Formula & Space group & Case & Method & Remark & Substitution energy [eV] \\
\hline
β-tungsten & - & substitutional Ni (12-fold site), 1 of 32 replaced & MS2 & doubtful: it includes the strain energy of another functional's geometry & 0.43 \\
ordered Hg0.6Zn0.4Se & Cm, No. 8 & Li at the Hg position (site 2 of 3), 1 of 9 replaced & revTPSS & doubtful: it includes the strain energy of another functional's geometry & -1.39 \\
akermanite dicalcium magnesium disilicate & - & Cu at the Mg position, 1 of 4 replaced & PBEsol+D3(BJ) & doubtful: it includes the strain energy of another functional's geometry & 5.54 \\
B11 AuTi & P4/nmm, No. 129 & W at the Au position, 1 of 16 replaced & r2SCAN+SOC & doubtful: it includes the strain energy of another functional's geometry & 2.57 \\
AsCu3Se4 & I-42m, No. 121 & Ru at the Cu position (site 2 of 2), 1 of 12 replaced & HSE06 & - & 1.67 \\
Co3FeSc2 & R-3m, No. 166 & Hf at the Sc position, 1 of 8 replaced & rVV10 & doubtful: it includes the strain energy of another functional's geometry & -0.05 \\
F3Nb2O2 & C2/c, No. 15 & N at the O position, 1 of 8 replaced & GGA-PBEsol & - & 2.43 \\
ordered Cd0.875Zn0.125S0.625Se0.375 & P3m1, No. 156 & I at the Se position (site 1 of 3), 1 of 9 replaced & r2SCAN+D4 & - & 1.30 \\
Cu2HgS2Se2Sn & C2, No. 5 & P at the S position, 1 of 8 replaced & PET-OMat-S+D3(BJ) (machine-learned potential) & - & 0.98 \\
Ge3Ti5 & P-31m, No. 162 & Sn at the Ge position, 1 of 18 replaced & HSE06 & - & 1.29 \\
SbSc2Te & P4/mmm, No. 123 & P at the Te position, 1 of 8 replaced & HSE06 & doubtful: it includes the strain energy of another functional's geometry & -1.13 \\
At2Pb & C2/m, No. 12 & I at the At position, 1 of 24 replaced & optB88-vdW & doubtful: it includes the strain energy of another functional's geometry & -0.40 \\
Pt2ScY & P21/m, No. 11 & Pd at the Pt position (10-fold site), 1 of 16 replaced & r2SCAN+rVV10 & - & 0.78 \\
Ag2AlTe3 & Cc, No. 9 & Cl at the Te position (site 3 of 3), 1 of 18 replaced & r2SCAN+SOC & doubtful: it includes the strain energy of another functional's geometry & -1.45 \\
In2Rh3Ti & P4/mmm, No. 123 & Nb at the Ti position, 1 of 4 replaced & SevenNet-0 (machine-learned potential) & - & 1.24 \\
SrTl2O2 & R-3m & Pb substituting for Tl, 1 in 14 & LDA & doubtful: it includes the strain energy of another functional's geometry & 0.37 \\
Al4ScY3 & P4/mmm, No. 123 & Zn at the Al position (8-fold site), 1 of 16 replaced & HSE06 & - & -0.03 \\
In3Pd2Sc3 & P-62m, No. 189 & Al at the In position, 1 of 9 replaced & PET-OMat-S (machine-learned potential) & - & 0.07 \\
CuScSe4Zr & Imma, No. 74 & Ti at the Sc position, 1 of 4 replaced & r²SCAN & - & 1.60 \\
PdSr2 & I4/mmm, No. 139 & Li at the Pd position, 1 of 9 replaced & GGA-PBEsol & - & 1.30 \\
Ge2Pd4Si2Zr3 & C2/m, No. 12 & Ga at the Si position, 1 of 6 replaced & GGA-PBEsol & - & 0.56 \\
AgS3Ta & Cmcm, No. 63 & Au at the Ag position, 1 of 6 replaced & r2SCAN+SOC & doubtful: it includes the strain energy of another functional's geometry & 0.35 \\
zinc-blende MgSe & F-43m & Mn substituting for Mg, 1 in 27 & PET-OMat-S (machine-learned potential) & - & 1.66 \\
GePdPt & P63mc, No. 186 & Al at the Ge position, 1 of 12 replaced & r²SCAN & - & -1.05 \\
Ti3CN2 & P21/m & Si substituting for C, 1 in 4 & GGA-PBEsol & - & 4.25 \\
Mn2CoAl & F-43m & Hf substituting for Mn (next to 4 Co and 4 Mn), 1 in 16 & r2SCAN+rVV10 & doubtful: it includes the strain energy of another functional's geometry & -0.31 \\
Hf2Si & I4/mcm & W substituting for Hf, 1 in 16 & r2SCAN+D3(BJ)+SOC & doubtful: it includes the strain energy of another functional's geometry & 0.99 \\
FeRbSe2 & C2/c, No. 15 & Cl at the Se position, 1 of 16 replaced & HSE06 & - & -0.87 \\
In2N4ScY & P21/m, No. 11 & Zr at the Y position, 1 of 4 replaced & HSE06 & - & 0.90 \\
GeSi2Sn3 & Cm, No. 8 & As at the Sn position (site 2 of 6), 1 of 18 replaced & LDA & doubtful: it includes the strain energy of another functional's geometry & 0.40 \\
FeAg3C6N6 & P-31m & P substituting for C, 1 in 12 & r²SCAN & doubtful: it includes the strain energy of another functional's geometry & -0.59 \\
Sc2TiSnN & P4/mmm & La substituting for Sc, 1 in 12 & LDA & doubtful: it includes the strain energy of another functional's geometry & 1.78 \\